Calculated properties

Calculations on the reaction Sb(CH3)3(g) → Sb(CH3)2* + CH3* (dissociative adsorption) at the two atoms of one dimer (bare Si and bare Si) on otherwise passivated Si(001)-(2×1):H surface (simulation cell of area 2.36 nm²) with transition-state theory on RPBE//r2SCAN+rVV10 (remark: r2SCAN+rVV10 missed its lab check on barriers) yield a log10 of the number of barrier crossings per second per free site from the gas at 1 Torr and 400 °C of -5.3, a log10 of the number of barrier crossings per second per free site from the gas at 1 Torr and 600 °C of -3.7, a log10 of the number of barrier crossings per second per free site from the gas at 1 Torr and 800 °C of -2.7, a log10 of the number of barrier crossings per second per free site from the gas at 1 Torr and 1000 °C of -1.9, a log10(k/s⁻¹) from the adsorbed state at 400 °C of 3.0 and a log10(k/s⁻¹) from the adsorbed state at 600 °C of 5.2.